{"compound": "clean Si(001)-2×1 whose outermost atomic layer is Ge", "system": "reaction Ge2H6(g) → GeH3* + GeH3* (dissociative adsorption; the two halves go to facing atoms of two dimer rows) at whichever two nearby dimer atoms give the lowest path (bare Ge and bare Ge), 2.36 nm² cell", "method": "transition-state theory on rev-vdW-DF2//r²SCAN+rVV10", "remark": "r2SCAN+rVV10 missed its lab check on barriers", "log10 of the rate constant in s⁻¹ from the adsorbed state at 800 °C": 9.2, "log10 of the rate constant in s⁻¹ from the adsorbed state at 1000 °C": 9.7}
{"compound": "hydroxylated rutile SnO2(110), with 4.7 terminal OH and 4.7 bridging OH per nm²", "system": "reaction SiMe3(NMe2) → SiC5H15N(H)* (in which the surface's O-H bond parts, with what it took from the surface in brackets; SiMe3(NMe2) = (dimethylamino)trimethylsilane), 1.29 nm² cell", "method": "HSE06-D3(BJ)//r²SCAN+rVV10", "remark": "not checked against measurements; sensitive to the slab's thickness", "reaction energy before product desorption, relative to the separated reactants [eV]": -1.01}
{"compound": "hydrogenated amorphous silicon carbide (SiC:H) with 42% H (modelled as Si40C44H60)", "system": "reaction Si-C + H2O → Si-OH + H-C of one molecule with one Si-C bond, at one 1.91 Å bond picked for a low product, with the attacked Si bonded to 1 H and 3 C, and the leaving C to 1 H and 3 Si at angles of 101°, 103° and 131° to the bond", "method": "transition-state theory on r²SCAN+rVV10", "remark": "not checked against measurements; the glass is a bond-switching model; may be several orders of magnitude too high; no tunnelling or back reaction", "log₁₀ of the elementary-step rate constant in s⁻¹ once the molecule has reached the bond, at 25 °C": -10.9, "log₁₀ of the pseudo-first-order rate constant per bond in s⁻¹, in equilibrium with gas at 1 bar and 25 °C": -15.6}
{"compound": "CCHCHCHCCHC* dissociation into CCHCHCHC* and CHC* on Ir(111)", "method": "harmonic transition-state theory on RPBE//rev-vdW-DF2", "log10(kf/s⁻¹) at 200 °C": -1.1, "log10(kf/s⁻¹) at 300 °C": 1.7, "log10(kf/s⁻¹) at 400 °C": 3.6, "base-10 logarithm of the per-site reverse rate constant in s⁻¹ at 300 °C and unit coverages": 0.6}